| compound | system | method | remark | NQCC C_Q for ¹⁷O [MHz] | asymmetry parameter of the nuclear quadrupole interaction |
|---|---|---|---|---|---|
| InGaZnO4 (amorphous, low density, 5.24 g/cm³) | O atom (neighbours Ga at 1.87 Å (which has 4 O), Zn at 1.89 Å (3 O), Zn at 2.06 Å (4 O), Zn at 2.12 Å (4 O); 3.26 Å from the defect) at an O vacancy (charge +2; the missing O was bonded to 2 Ga and 2 Zn; nearest metals Zn at 1.8 Å, Zn at 2.5 Å, Ga at 2.5 Å, Ga at 2.6 Å and Zn at 3.5 Å) | HSE06 on r2SCAN geometries | such values missed their lab check; a learned potential made the glass; includes a lasting rearrangement of the glass; the sign means little, as η is near 1 | 2.78 | 0.75 |